Simulation summary

| compound | symmetry | system | theory | remark | result |
|---|---|---|---|---|---|
| Rh8In | I4/mmm | (100) surface, 8.1 Å film | PET-OMat-S (machine-learned potential) | - | surface formation energy 2.1 J/m2 |
| LuCuIn | P6̄2m, #189 | - | PBEsol | - | V/N 19 Å³ per atom |
| CoPdNi4 | C2/m | - | PBEsol | - | net magnetic moment μ 0.8 μB per atom |
| Rh₂In₃ | P3̄m1, #164 | - | PBEsol | - | min. optical phonon freq. at Γ (imag. as negative) 105.0 cm-1 |
| Mg₂Pt₉Sb | P4/mmm, #123 | neutral Pt vacancy (site 2 of 4), 24 atoms per supercell, pure elements as reference | MACE-MPA-0 (machine-learned potential) | - | defect formation enthalpy ΔHf 1.4 eV |
| Ca₂CdBi₂ (1 0 0) surface | Cmc2₁, #36 | slab thickness = 4.7 Å | PBEsol | - | computed Eg (direct) 0.745 eV |
| TaW6Al | P4/mmm | neutral Al vacancy, 32-atom cell, from the pure elements | PET-OMAD-S (machine-learned potential) | - | defect formation enthalpy ΔHf 2.7 eV |
| Sc₅Ag₄In | P4/mmm, #123 | - | PET-OMAD-S (machine-learned potential) | - | B0 82 GPa |
| Nb2Co7 | C2/m | - | r2SCAN | doubtful | B0 198 GPa |
| Cd₄SnSTe₂Se₂ | C2/m, #12 | - | HSE06 | - | density of states within about 0.4 eV of the Fermi energy 0.083 states/eV per atom |
| Cu₂ZnGeS₂Se₂ (1 1 0) surface | Pmn2₁, #31 | slab thickness = 10.0 Å | rSCAN | - | CBM depth below vacuum 3.8 eV |
| HfTi4S4Se6 | P3m1 | Sb substituting for Ti (site 2 of 4), 6.25% Sb | r2SCAN+D3(BJ)-ATM | - | density of states within about 0.4 eV of the Fermi energy 0.279 states/eV per atom |
| Sr₂NiCu₃Si₂ (112̄0) surface | P3m1, #156 | slab thickness = 8.1 Å | r2SCAN+rVV10 | - | surface formation energy 1.3 J/m2 |
| Pb₃SSeTe (1 1 0) surface | P2₁/m, #11 | slab thickness = 7.7 Å | PET-MAD-S 1.6 (machine-learned potential) | - | surface formation energy 0.3 J/m2 |
| KLaTi₂O₆ | P4/mmm, #123 | substitutional N on the O site (site 3 of 3), dopant: N, 16.7% | PBEsol | - | computed widest DOS gap near the Fermi level EF 1.046 eV; computed energy separation between the highest filled and lowest empty states 0.000 eV |
| Ti₂Sn₃S₆Se₄ | P3m1, #156 | neutral S vacancy (site 2 of 6), 45 atoms/cell | PBEsol0 | - | computed widest DOS gap near the Fermi level EF 0.540 eV; computed energy separation between the highest filled and lowest empty states 0.432 eV; maximum spin magnetic moment on a single atom 0.588 Bohr magnetons |
| Pt₅Al (0 1 0) surface | Cmmm, #65 | slab thickness = 5.8 Å | MEAM (force field) | - | surface formation energy 2.3 J/m2 |
| Y₂Ga₂Se (112̄0) surface | R3̄m, #166 | slab thickness = 4.1 Å | HSE06 | doubtful: it includes the strain energy of another functional's geometry | surface formation energy 1.1 J/m2 |
| Ba2IrO6 | Fm-3m | neutral Ba vacancy, 72-atom cell | r2SCAN | - | average outward breathing displacement of the defect's nearest neighbours 0.057 angstrom; largest displacement of a host atom 0.070 angstrom |
| W2MoAl3N6 | P3m1 | neutral N vacancy (site 4 of 6), 48-atom cell, from the pure elements | PET-OMat-S (machine-learned potential) | - | defect formation enthalpy ΔHf 2.6 eV |
| MgAu₅Bi | P4/mmm, #123 | neutral Au self-interstitial, 28 atoms per supercell, pure elements as reference | HSE06 | doubtful: it includes the strain energy of another functional's geometry | defect formation enthalpy ΔHf -0.5 eV |
| Bi₂SSe₂ | C2/m, #12 | - | LDA | - | G_VRH 27.94 GPa; E_VRH 69.57 GPa; Voigt-Reuss-Hill Poisson ratio ν_VRH 0.245 |
| L12 Fe₃Ga | - | substitutional Ge on the Ga site, 1 out of 8 | PBEsol+DMFT | - | largest local d moment surviving at long times in the paramagnet 1.764 Bohr magnetons; largest instantaneous d-shell moment m_inst 2.317 Bohr magnetons |
| Sc₂PBi (112̄0) surface | R3m, #160 | slab thickness = 7.4 Å | MS0 | - | density of states within about 0.2 eV of the Fermi energy 0.575 states/eV per atom |